Computed values

Ru [P6_3/mmc, #194], periodically ordered alloy containing 1 Rh_Ru per 16 Ru lattice sites, charge-neutral Ru15Rh cell with P-6m2 symmetry; RPBE; average lattice parameter a referred to the host unit cell: 2.735 Å; average lattice parameter c referred to the host unit cell: 4.315 Å